{"compound": "ScAu2Zn", "space_group": "P4/mmm", "method": "DFT (r2SCAN)", "mean Bader atomic volume of scandium [Å³]": 10.6, "mean Bader atomic volume of gold [Å³]": 23.4, "mean Bader atomic volume of zinc [Å³]": 12.3}
{"compound": "SrRh2Sb2", "space_group": "I4/mmm", "method": "DFT (r2SCAN)", "nearest-neighbour Rh–Sb distance [angstrom]": 2.60, "nearest-neighbour Sr–Sb distance [angstrom]": 3.52}